Calculated properties

tetragonal SnPbO2 in P4mm by rev-vdW-DF2 => formation energy -1.4 eV per atom
monoclinic HgCd4S5 in Cm, Cl-for-S substitution (site 3 of 5), 1 out of 15 by PBE+D3(BJ) (remark: doubtful: it includes the strain energy of another functional's geometry) => substitution energy 0.2 eV
tetragonal Bi2MnCa in P4/nmm, (1 0 0) surface plane, film thickness 6.8 Å by PET-OMat-S (machine-learned potential) (remark: not the ground state) => surface energy 0.5 J/m²
orthorhombic NiPtSi2 in Pmc2_1, (0 1 0) surface plane, film thickness 11.5 Å by DFT (r2SCAN) => density of states within about 0.2 eV of the Fermi level 0.477 states/eV per atom
trigonal ZrSSe in P-3m1, 2D slab, 4L by DFT (LDA) => cleavage energy 0.2 J/m²
CoNiBr4 in C2/m, sheet, 1 layer by rev-vdW-DF2 (remark: doubtful: the cells may be in different spin or electronic states, so their differences needn't come from the stated change) => ionization potential 6.0 eV
trigonal Al6AsP2Sb3 in P31m by PW91 (remark: doubtful: the gap is so narrow that the bands may be inverted) => mean electron effective mass 0.13 electron masses
orthorhombic PdSe2 in Pbca, neutral Se-on-Pd antisite, 24-atom cell by r²SCAN+rVV10 => density of states within about 0.4 eV of the Fermi level 0.547 states/eV per atom
hexagonal Y4As2S3 in P-6m2 by PET-OMat-S (machine-learned potential) => volume 26 Å³ per atom
tetragonal TlAuSe2 in I-4m2, (1 0 0) surface plane, film thickness 5.5 Å by PET-OMAD-S (machine-learned potential) (remark: doubtful: the cells may differ in a second way, such as a distortion that only some of them made, so their differences needn't come from the stated change) => surface energy 0.2 J/m²
hexagonal IrRu in P-6m2 by DFT (PBEsol) (remark: doubtful: it includes the strain energy of another functional's geometry) => formation energy 0.0 eV per atom
rhombohedral TiMg2SiO6 in R3, neutral Mg-on-Ti antisite, 40-atom supercell by DFT (PBEsol) => calculated widest gap near the Fermi level 3.292 eV, calculated gap between filled and empty levels 0.000 eV
cubic FeGeNi4O8 in F-43m by DFT (PBE) (remark: not the ground state; doubtful) => formation energy -1.0 eV per atom
L11 CuNi, (11-20) surface plane, film thickness 6.2 Å by DFT (PBEsol) => net magnetic moment 0.2 μB per atom
rhombohedral FeLaSr2O6 in R-3, Na-for-Sr substitution, 1 out of 6 by WC (remark: doubtful: it includes the strain energy of another functional's geometry) => substitution energy 4.5 eV
trigonal MoWSe2S2 in P3m1, Bi-for-Se substitution (next to 3 W), 1 out of 8 by DFT (r2SCAN) (remark: doubtful: it includes the strain energy of another functional's geometry) => substitution energy 2.6 eV
zincblende scandium nitride, Pb-for-Sc substitution, 1 out of 16 by DFT (r2SCAN) => substitution energy 5.8 eV
TiSn2Se6 in R-3, sheet, 1 layer by rev-vdW-DF2 => density of states within about 0.2 eV of the Fermi level 0.369 states/eV per atom
trigonal TiZrS2Se2 in P-3m1, neutral Zr vacancy defect, 24-atom supercell, referenced to the pure elements by DFT (LDA) (remark: doubtful: it includes the strain energy of another functional's geometry) => formation energy 8.9 eV
rhombohedral ZnMgSe2 in R3m, neutral Zn vacancy defect, 28-atom supercell by DFT (PBE) (remark: doubtful: the moment doesn't fit the electron count, so bands are partly filled on this k-mesh) => calculated widest gap near the Fermi level 1.780 eV, calculated gap between filled and empty levels 0.000 eV
orthorhombic Si7C in Amm2 by DFT (PBE) => lattice constant a 3.663 Å, lattice constant b 7.397 Å, lattice constant c 10.43 Å
SrCaSi in Pnma, (010) surface, 4.9 Å film by DFT (PBEsol) => mean distance to the nearest neighbour 2.929 Å, distance between the film's outermost nuclei 3.000 Å, shortest distance between two atoms 2.878 Å
orthorhombic ReMoS2Te2 in Imm2 by PET-OMat-S (machine-learned potential) => volume 22 Å³ per atom
Ir2AlSi2 in P-3m1, (10-10) surface, 10.7 Å film by DFT (PBE) (remark: doubtful: it includes the strain energy of another functional's geometry) => surface energy 1.7 J/m²